Computed values

When Nb_Ru in Ru(0001) (site depth 4.2 Å) is calculated with r2SCAN+rVV10 on rescaled rev-vdW-DF2 geometries (remark: the same calculation in rev-vdW-DF2 missed its lab check on pure metals), the ΔE_sub (Nb from Nb(s), Ru to Ru(s)) is -0.53 eV.
We ran rev-vdW-DF2 on one arsenic atom incorporated substitutionally on the titanium sublattice 1.3 Å beneath the C49-TiSi2(021) surface terminated by silicon (a < c < b, As relaxes away from the substitutional site) (remark: this method missed its lab check on pure metals; the real surface would probably be partly covered by its own adatoms; metastable, as the impurity lies lower away from the site) and found that its substitutional impurity formation energy (μ_As set by gaseous AsH3 minus 3/2 H2, μ_Ti by bulk solid Ti) is 1.57 eV.